Computed values

Task: estimate the HISS result for a Si vacancy with added H near the interface of pseudomorphic Si0.75Ge0.25 on Si(001) (3.4 Å into the Si from interface 1) (remark: one site in one model; a nearby site is lower; a lower state of another sort isn't counted; not checked against measurements).
Answer: energy of reaction for passivation, with the atomic chemical potential fixed by H2 molecules and EF at the centre of the Si0.75Ge0.25 band gap (negative if energy is released) -1.12 eV

Q: What does rev-vdW-DF2//r²SCAN+rVV10 give for the removal of one surface atom as CI4(g) on H-capped 4H-SiC(0001) with 9.2 H per nm² swapped for I (one H on every top Si before exchange) (0.98 nm² cell) (remark: not checked against measurements; a rebuilt layer, which a real surface needn't reach; an upper bound; on the hexagonally stacked one of this polytype's two terraces)?
A: The minimum removal energy over the sites sampled, any ligands coming from the surface is 6.42 eV.

Task: estimate the HSE06//r²SCAN+rVV10 result for the removal of one surface atom as NH3(g) on β-Si3N4(0001) with 6.0 OH and 6.0 NH per nm², after adsorbing 0.7 HCl per nm² (1.50 nm² cell) (remark: not checked against measurements; an upper bound; the starting surface has a lower form).
Answer: minimum removal energy over the sites sampled, any ligands coming from the surface 4.30 eV

Q: What does rev-vdW-DF2//r²SCAN+rVV10 give for the reaction GeH3Cl(g) → GeH3* + Cl* (dissociative adsorption; the two halves go to facing atoms of two dimer rows) at whichever two nearby dimer atoms give the lowest path (bare Ge and bare Ge) on clean Ge(001)-2x1 (2.56 nm² cell) (remark: not checked against measurements)?
A: The precursor-state adsorption energy before reaction (negative = bound) is -0.48 eV, the reaction energy from separated reactants to product is -1.31 eV and the reaction energy for the lowest-energy site found, from separated reactants to product is -1.58 eV.

Q: What does DFT-LDA give for antipolar orthorhombic Pbca ZrO2 with a potassium cation fraction of 6.25% and a compensating oxygen-vacancy concentration of 4.69% of O sites (stress-free, one quasi-random Zr30K2O61 cell) (remark: not checked against measurements)?
A: The shortest pseudocubic lattice parameter is 4.973 Å, the intermediate pseudo-cubic cell parameter is 5.094 Å and the long-axis lattice parameter of the pseudocubic cell is 5.224 Å.

Q: What does DFT (PBEsol) give for wurtzite-type Al0.75Sc0.25N doped with hafnium on 4.17% of the cation sites and carbon on 4.17% of the anion sites (stress-free, one quasi-random Al34Sc12Hf2C2N46 cell, lowest unconstrained path found for polarization reversal in 48 formula units) (remark: not checked against measurements)?
A: The polarization reversal barrier is 57.7 meV per formula unit.

Task: estimate the r²SCAN ΔSCF on r²SCAN+rVV10 geometries result for a surface Ta atom (bonded to 5 O, and to N of the adsorbate; 3.8 Å below the adsorbate-free surface's top heavy atom) beside intact adsorbed aniline on amorphous Ta2O5 with a surface OH density of 4.7 nm⁻² (coverage 0.79 per nm²) (remark: its lab check passed, but had no case like this; one small patch, and a learned potential made the glass; the surface is metastable, as it has a lower form; its calibration, in a metal, may not carry over; less sure for a transition metal in a compound).
Answer: Ta 4f7/2 BE (vs. E_vac of the adsorbate-free surface, one-point calibration to experiment) 30.78 eV

Q: What does r2SCAN meta-GGA give for Zn2SnO4 (P4122) doped to 3.1×10²¹ cm⁻³ with Ce on the Zn sublattice (12.5% of sites) (periodic array of neutral dopants, site beside 4 O, at the undoped r2SCAN lattice, no spin-orbit coupling) (remark: not checked against measurements)?
A: The total spin moment per impurity is 1.03 μ_B, the Ce magnetic moment is 0.89 μ_B and the magnetic moment on the atoms neighboring Ce is -0.02 μ_B.

Task: estimate the BEEF-vdW on rescaled rev-vdW-DF2 geometries result for one titanium atom incorporated substitutionally on the tantalum sublattice 0.9 Å beneath the epsilon-TaN(10-11) surface terminated by nitrogen (remark: the same calculation in rev-vdW-DF2 missed its lab check on pure metals).
Answer: substitution energy E_sub (Ti on the Ta site, elemental solid reference states) -0.80 eV and E_segr from a like site at 3.3 Å depth to this site (negative if exothermic) -0.09 eV

Task: estimate the harmonic transition-state theory on rev-vdW-DF2 result for H abstraction from adsorbed SiH2OC(CH3)(CHC(CH3)(O)), giving SiHOC(CH3)(CHC(CH3)(O))* + H*, on Rh(100) (remark: this method missed its lab check on barriers).
Answer: log10 of the forward rate constant in s⁻¹ at 200 °C 10.5, log10 of the forward rate constant in s⁻¹ at 300 °C 11.0, log10 of the forward rate constant in s⁻¹ at 400 °C 11.4 and log10 of the reverse reaction rate per site in s⁻¹ at unit coverages and 300 °C 1.7

Q: What does r2SCAN meta-GGA give for an O atom (bonded to 1 Si at 1.61 Å and 1 Ti at 1.89 Å with an angle of 116°; 4.2 Å from the defect's centre; 1.9 Å into the amorphous SiO2 from the electrode's outer plane) at La on Si's site (2.9 Å into the amorphous SiO2 from the electrode's outer plane) in a stack of TiN(001)/a-SiO2/TiN(001) stack with 1.7 extra O atoms per nm² (remark: one small model of the interface; atoms move off their sites)?
A: The Bader atomic charge QB(O) in the electronic ground state is -1.46 e and the number of extra electrons on the core-ionised atom in bands within approximately 1 eV of the Fermi level is -0.02.

Task: estimate the PBE0-D4//rev-vdW-DF2 result for solid C4HF10Sb (SMILES FC(F)(F)[C](F)(F)[SbH][C](F)(F)C(F)(F)F) (molecular crystal, space group P21/c, 4 formula units per primitive cell, an ordered model of a disordered crystal) (remark: the same calculation in rev-vdW-DF2 missed its lab check on differences between like compounds).
Answer: vibrationless sublimation energy Δ_subE at 0 K 56.6 kJ/mol, sublimation enthalpy ΔH_sub at 298 K 51.9 kJ/mol and static sublimation energy (D4 dispersion term only) 60.6 kJ/mol

Task: estimate the HSE06 on r²SCAN geometries result for an O atom (bonded to 2 In and 1 Ga; 3.36 Å from the defect) at an O vacancy (charge 0; the missing O was bonded to 2 In, 1 Ga and 1 Zn; nearest metals Zn at 1.7 Å, Ga at 2.0 Å, In at 2.4 Å, In at 2.6 Å and Ga at 3.2 Å) in amorphous InGaZnO_x (In/Ga/Zn molar ratio 4/1/1) (remark: such values missed their lab check; a learned potential made the glass).
Answer: ¹⁷O quadrupolar coupling constant C_Q 6.29 MHz

Task: estimate the ωB97M-V/C-PCM//B3LYP-D4 result for aqueous-phase Si–F bond cleavage by H2O in a Si(SiH3)3–F cluster representing silicon after halogen etching (2 further explicit waters, in pure water, associative path) (remark: this method missed its lab check).
Answer: complexation free energy at 25 °C (reactant complex minus separated reactants) 20.0 kJ/mol, ΔG‡(TS1) vs. separated reactants (Si–O formation, 25 °C) 72.6 kJ/mol, free energy of intermediate 1 (adduct) at 25 °C with respect to the separated reactants 68.5 kJ/mol, ΔG(IM2) relative to isolated reactants (adduct, T = 25 °C) 87.8 kJ/mol, Gibbs energy ΔG at 25 °C of the third TS referenced to the separated reactants (Si–F bond rupture accompanied by 2 hydrogen transfers) 90.6 kJ/mol and relative Gibbs energy of the post-reaction complex (25 °C, separated reactants as zero) 32.4 kJ/mol

Q: What does ωB97X-D3(BJ) give for the ligand-exchange pathway from HfF4 + GeH4 to HfHF3 + GeH3F in the gas phase?
A: The reacting Hf-F bond length in reactant 1 is 1.90 Å, the Mayer bond order of the first reactant's reacting hafnium–fluorine bond is 0.98, the Hirshfeld charge q_Hf in reactant 1 is 1.07 e, the Ge–H bond length (reacting bond, second reactant) is 1.53 Å, the Mayer's bond order for the reacting germanium-hydrogen bond in the second-listed reactant is 0.96 and the Hirshfeld atomic charge q(Ge) in the second reactant is 0.24 e.

Q: What does r²SCAN ΔSCF on r²SCAN+rVV10 geometries give for an O atom (bonded to C, and to Hf of the surface; accepting an H bond from O) of intact adsorbed hexafluoroacetylacetone (enol) on monoclinic HfO2(001) after amination, with bridge-bonded NH2 at 3.8 nm⁻² and bridge-bonded OH at 3.8 nm⁻² (coverage 0.95 per nm²) (remark: not checked against measurements; the surface is metastable, as it has a lower form; at best metastable, as a reacted form is lower; a bond of the surface opens)?
A: The core-level O 1s binding-energy shift relative to O bonded to C in gaseous Hhfac is -3.50 eV, the initial-state part of the O 1s shift (relative to O bonded to C in gaseous Hhfac) is -2.35 eV and the ΔBE_fs(O 1s) relative to O bonded to C in gas-phase Hhfac is -1.15 eV.